{"compound": "Rb2SCl6", "space_group": "Fm-3m", "system": "on the lattice of Rb2SeCl6", "method": "DD-PBE0", "calculated bandgap energy [eV]": 3.9}
{"compound": "Mg₂Pd₂Sn", "space_group": "Immm", "method": "hybrid DFT (HSE06)", "calculated bandgap energy [eV]": 0.0}
{"compound": "Zr2TiAuN", "space_group": "P4/mmm", "system": "on the lattice of Zr2VAuN", "method": "hybrid DFT (HSE06)", "calculated bandgap energy [eV]": 0.0}
{"compound": "Sr2Ca2I3Br5", "space_group": "Cm", "method": "HSE06+D3", "calculated bandgap energy [eV]": 5.2}
{"compound": "B2 RhAl", "space_group": "Pm-3m", "system": "+2% uniaxial strain along [110]", "method": "vdW-DF-cx", "calculated bandgap energy [eV]": 0.0}
{"compound": "Ba₃FeBi₂O₉", "space_group": "P3̄m1", "system": "under 6 GPa", "method": "hybrid DFT (HSE06)", "calculated bandgap energy [eV]": 0.0}
{"compound": "Nb₅Ru", "space_group": "P4/mmm", "system": "uniaxial strain ∥ [100]: -0.8%", "method": "hybrid DFT (HSE06)", "calculated bandgap energy [eV]": 0.0}
{"compound": "NbIrPb", "space_group": "F4̄3m", "method": "HSE12s", "calculated bandgap energy [eV]": 1.4}
{"compound": "IrPt₂Al₂", "space_group": "P3̄m1", "system": "under 5 GPa", "method": "hybrid DFT (HSE06)", "calculated bandgap energy [eV]": 0.0}
{"compound": "HfPtNiZn", "space_group": "F4̄3m", "system": "(111) plane strained biaxially by +2%, remaining dimensions unchanged", "method": "HSE12+SOC", "calculated bandgap energy [eV]": 0.0}
{"compound": "Mg4HgSeTe4", "space_group": "Imm2", "method": "DFT (PBEsol)", "calculated bandgap energy [eV]": 1.3}
{"compound": "Sr4SeTe2S", "space_group": "Cmmm", "method": "HISS+SOC", "calculated bandgap energy [eV]": 2.8}
{"compound": "BGaAl₃As₅", "space_group": "Imm2", "method": "B1WC", "calculated bandgap energy [eV]": 1.6}
{"compound": "La₂Zn₂PSbO₂", "space_group": "P4mm", "system": "uniaxial strain ∥ [100]: -1.5%", "method": "sX-LDA", "calculated bandgap energy [eV]": 0.6}
{"compound": "CaLaZnIn", "space_group": "Imm2", "method": "HSE12s", "calculated bandgap energy [eV]": 0.0}
{"compound": "Co₂RuSi₂", "space_group": "I4/mmm", "system": "(001) in-plane biaxial strain of +2%", "method": "r2SCAN+SOC", "calculated bandgap energy [eV]": 0.0}